detailed balance with unit sticking on RPBE//rev-vdW-DF2 predicts that AlH2(acac) adsorbed on Al/Cu-terminated η2-CuAl(001) (axes b < c < a) (acac: acetylacetonate) (remark: the same calculation in rev-vdW-DF2 missed its lab check on binding energies) has a common logarithm of the desorption rate coefficient k_des in s⁻¹ at 200 °C of 8.6, a common logarithm of the desorption rate coefficient k_des in s⁻¹ at 300 °C of 10.6 and a common logarithm of the desorption rate coefficient k_des in s⁻¹ at 400 °C of 12.0.
detailed balance with unit sticking on rev-vdW-DF2 gives Al(C2H5)2(EtCp) adsorbed on Al-terminated Ni2Al3(10-11) (remark: this method missed its lab check on binding energies; an adsorbate's ring lies on the surface, and has nearly left its metal) a common logarithm of the desorption rate coefficient k_des in s⁻¹ at 200 °C of -3.5, a common logarithm of the desorption rate coefficient k_des in s⁻¹ at 300 °C of 0.4 and a common logarithm of the desorption rate coefficient k_des in s⁻¹ at 400 °C of 3.1.
detailed balance with unit sticking on RPBE//rev-vdW-DF2 predicts that Ru(chd)(CO)3 adsorbed on Al/Ru-terminated RuAl(110) (chd: 1,3-cyclohexadiene) (remark: the same calculation in rev-vdW-DF2 missed its lab check on binding energies) has a common logarithm of the desorption rate coefficient k_des in s⁻¹ at 200 °C of 6.4, a common logarithm of the desorption rate coefficient k_des in s⁻¹ at 300 °C of 8.9 and a common logarithm of the desorption rate coefficient k_des in s⁻¹ at 400 °C of 10.6.
detailed balance with unit sticking on optB88-vdW//rev-vdW-DF2 gives AlH2Cl/D0_23-ZrAl3(110) (Al-terminated) (remark: the same calculation in rev-vdW-DF2 missed its lab check on binding energies) a common logarithm of the desorption rate coefficient k_des in s⁻¹ at 200 °C of -4.5, a common logarithm of the desorption rate coefficient k_des in s⁻¹ at 300 °C of -0.8 and a common logarithm of the desorption rate coefficient k_des in s⁻¹ at 400 °C of 1.8.
detailed balance with unit sticking on rev-vdW-DF2 gives AlH2(acetylacetonate) adsorbed on Al-terminated NiAl(100) (acac: acetylacetonate) (remark: this method missed its lab check on binding energies; a bond is so stretched that an adsorbate may be little more than its pieces) a common logarithm of the desorption rate coefficient k_des in s⁻¹ at 200 °C of -19.0, a common logarithm of the desorption rate coefficient k_des in s⁻¹ at 300 °C of -12.2 and a common logarithm of the desorption rate coefficient k_des in s⁻¹ at 400 °C of -7.5.
detailed balance with unit sticking on RPBE//rev-vdW-DF2 predicts that CHCOH adsorbed on Ir(100) (remark: the same calculation in rev-vdW-DF2 missed its lab check on binding energies) has a common logarithm of the desorption rate coefficient k_des in s⁻¹ at 200 °C of -18.2, a common logarithm of the desorption rate coefficient k_des in s⁻¹ at 300 °C of -11.8 and a common logarithm of the desorption rate coefficient k_des in s⁻¹ at 400 °C of -7.4.
detailed balance with unit sticking on rev-vdW-DF2 predicts that AlCpI2 adsorbed on Al/Cu-terminated θ-CuAl2(101) (remark: this method missed its lab check on binding energies) has a common logarithm of the desorption rate coefficient k_des in s⁻¹ at 200 °C of -3.0, a common logarithm of the desorption rate coefficient k_des in s⁻¹ at 300 °C of 0.5 and a common logarithm of the desorption rate coefficient k_des in s⁻¹ at 400 °C of 2.9.